Simulation summary

| crystal | symmetry | system | functional | result |
|---|---|---|---|---|
| LuGeTe | P4/nmm, tetragonal | lattice parameters set to ScGeTe values | PBEsol | average nearest-neighbor distance 2.843 Å; average Lu-site bond length (9 nearest neighbors) 2.952 Å |
| InGa₃Al₂As₆ | Pmm2, orthorhombic | lattice parameters set to InGa₃Al₂P₆ values | r2SCAN | average nearest-neighbor distance 2.380 Å; average As-site bond length (4 nearest neighbors) 2.399 Å |
| CsTaN₂ | Fd3̄m, cubic | lattice parameters set to CsVN₂ values | HSE06 | average nearest-neighbor distance 2.201 Å; average Ta-site bond length (4 nearest neighbors) 1.791 Å |
| Li3Ga | Fm-3m | on the lattice of Li3Au | r2SCAN | average nearest-neighbor distance 2.709 Å; average Ga-site bond length (8 nearest neighbors) 2.709 Å |